We ran rev-vdW-DF2 on Zr substituting for Sr in SrGeO3 (Pm-3m) (1 in 8) (remark: doubtful: it includes the strain energy of another functional's geometry) and found that its substitution energy is -0.08 eV. When PbCdSnTe3 (Imm2, no. 44) is calculated with HSE06 (remark: doubtful: it includes the strain energy of another functional's geometry), the formation energy per atom is -0.37 eV per atom.